Simulation summary

Q: What does PET-MAD-S 1.6 (machine-learned potential) give for CaCdZn2S4 (Amm2) (-1.5% [100] uniaxial strain)?
A: The strain energy is 1.037 meV atom⁻¹ and the σ (uniaxial, tension positive) is -0.952 GPa.

Q: What does r2SCAN+rVV10 give for HgCN2 (mercuric cyanamide) (P2_1/c) ((010) plane strained biaxially by +3%)?
A: The strain energy is 5.499 meV atom⁻¹ and the mean biaxial stress (tension positive) is 1.839 GPa.

Task: estimate the MS-B86bl result for YAl2 (yttrium dialuminide) (P6/mmm) ((0001) plane strained biaxially by -2%) (remark: doubtful).
Answer: strain energy 8.750 meV atom⁻¹

Task: estimate the r2SCAN+D3(BJ)-ATM result for CsRbK4Te2H2 (I4/mmm) (-4.5% uniaxial strain along [110]).
Answer: strain energy 6.756 meV atom⁻¹ and σ (uniaxial, tension positive) -1.511 GPa

Task: estimate the MACE-MPA-0 (machine-learned potential) result for Pb4SnTe5 (R-3m) ((0001) plane strained biaxially by -3%).
Answer: strain energy 10.55 meV atom⁻¹ and mean biaxial stress (tension positive) -1.630 GPa

Q: What does GGA-PBEsol give for BaSe3 (barium triselenide) (P-42_1m) (+3.6% strain along the [100] axis, no transverse cell relaxation)?
A: The strain energy is 5.842 meV atom⁻¹ and the σ (uniaxial, tension positive) is 1.854 GPa.

Task: estimate the GFN1-xTB (tight binding) result for Sn2GeSi (R3m) (ε_biax = +3% in the (0001) plane, all other strains zero).
Answer: strain energy 21.91 meV atom⁻¹ and mean biaxial stress (tension positive) 3.913 GPa

Task: estimate the GGA-PBEsol result for Mg3Zn3S2Te3Se (Cm) (+1% [010] uniaxial strain).
Answer: strain energy 0.447 meV atom⁻¹ and σ (uniaxial, tension positive) 0.549 GPa

Task: estimate the HSE06 hybrid DFT result for phi-AgIn2 (I4/mcm) ((001) plane strained biaxially by -3%) (remark: doubtful: the k-mesh, or the interpolation on it, may be too coarse).
Answer: strain energy 8.326 meV atom⁻¹

Task: estimate the PET-OMat-S (machine-learned potential) result for ZnMoO4 (P2/c) (-4.5% biaxial strain in the (100) plane).
Answer: strain energy 33.73 meV atom⁻¹ and mean biaxial stress (tension positive) -11.01 GPa

Task: estimate the GGA-PBEsol result for InAlPSb (Pmm2) ((001) plane strained biaxially by -2%).
Answer: strain energy 6.233 meV atom⁻¹ and mean biaxial stress (tension positive) -1.825 GPa

Task: estimate the PET-OMat-S (machine-learned potential) result for TlCoCl3 (thallium cobalt trichloride) (P6_3/mmc) ((10-10) plane strained biaxially by -1.6%).
Answer: strain energy 1.641 meV atom⁻¹ and mean biaxial stress (tension positive) -0.687 GPa

Task: estimate the DFT-LDA result for Cd3ZnS3Te (P3m1) ((0001) plane strained biaxially by +3%).
Answer: strain energy 12.53 meV atom⁻¹ and mean biaxial stress (tension positive) 2.581 GPa

Q: What does DFT-LDA give for Pb3SnSeTe3 (P4/mmm) ((001) plane strained biaxially by +2%)?
A: The strain energy is 10.87 meV atom⁻¹ and the mean biaxial stress (tension positive) is 2.673 GPa.

Q: What does r2SCAN meta-GGA give for CdZn4Se2Te3 (R3m) (+1% [1-100] uniaxial strain)?
A: The strain energy is 0.533 meV atom⁻¹ and the σ (uniaxial, tension positive) is 0.621 GPa.

Q: What does PET-OMat-S (machine-learned potential) give for AuBiS2 (R-3m) (ε_biax = +1.5% in the (0001) plane, all other strains zero)?
A: The strain energy is 3.264 meV atom⁻¹ and the mean biaxial stress (tension positive) is 1.146 GPa.